Calculations on an As dopant on a S site (site 3 of 4) in RbNbS₃ (Cm) (1 in 18) with GGA-PBEsol yield a cell parameter a of 9.708 Å, a b of 13.81 Å, a c lattice constant of 6.058 Å and a change in average atomic volume of 0.197 %.